DFT results

Task: estimate the r2SCAN+rVV10 result for a C atom (bonded to O and 2 C, and to O of the surface) of intact adsorbed hexafluoroacetylacetone (enol) on hydroxyl-terminated monoclinic HfO2 (-111) (terminal OH: 2.3 nm⁻², bridging OH: 2.3 nm⁻², H2O: 2.3 nm⁻²) (at a coverage of 0.76/nm²) (remark: at best metastable, as a reacted form is lower; a bond of the surface opens).
Answer: C–O bond length 1.41 Å, shortest C–C bond 1.51 Å, length of the longest carbon–carbon bond 1.55 Å, bond length between adsorbate C and surface O 1.39 Å and height above the topmost non-hydrogen atom of the adsorbate-free surface 0.4 Å

Task: estimate the RPBE at r2SCAN's lattice result for C on O's site next to a vacancy of O in HfZrO4 [Pc] (polar orthorhombic phase, Hf and Zr in alternate (001) planes, charge +2, at a 3-fold site of O, C1 symmetry).
Answer: length of the defect's C-O bond 1.573 Å

Task: estimate the r2SCAN+rVV10 result for a C atom (bonded to O and 2 C, and to P of the surface) of intact adsorbed hexafluoroacetylacetone (enol) on bare InP(110) (coverage 0.68 per nm²).
Answer: C–O bond length 1.39 Å, shortest C–C bond 1.49 Å, length of the longest carbon–carbon bond 1.54 Å, bond length between adsorbate C and surface P 1.97 Å and height above the topmost non-hydrogen atom of the adsorbate-free surface 1.4 Å

Q: What does RPBE at r2SCAN's lattice give for C on O's site next to Ca on Zr's site in monoclinic ZrO2 [P21/c] (charge -1, at a 3-fold site of O, C1 symmetry)?
A: The length of the defect's C-O bond is 1.440 Å.

Q: What does r2SCAN+rVV10 give for a C atom (bonded to O and 2 C; one of 2 alike) of intact adsorbed acetylacetone (enol) on bare zinc-blende ZnS(110) (at a coverage of 0.82/nm²)?
A: The C–O bond length is 1.27 Å, the shortest C–C bond is 1.42 Å, the length of the longest carbon–carbon bond is 1.49 Å and the height above the topmost non-hydrogen atom of the adsorbate-free surface is 2.5 Å.

Task: estimate the r2SCAN+rVV10 result for a C atom (bonded to O and Cr; one of 3 alike) of intact adsorbed Cr(CO)6 on Ru(0001) slab with an ordered (2×2) overlayer of O adatoms in threefold hcp positions (¼ monolayer) (at a coverage of 0.99/nm²) (remark: at best metastable, as a reacted form is lower).
Answer: C–O bond length 1.14 Å, C–Cr bond length 1.90 Å and height above the topmost non-hydrogen atom of the adsorbate-free surface 2.5 Å